compound & space group & case & theory & remark & result \\
\hline
tetragonal Zr$_{3}$GeO$_{8}$ & #121 & at 3 GPa & GLLB-SC & doubtful & m$_{e}$* 1.37 m₀ \\
cubic La-Au compound LaAu & #221 & - & WC & doubtful: it includes the strain energy of another functional's geometry & energy relative to the Pnma phase 57.02 meV per atom \\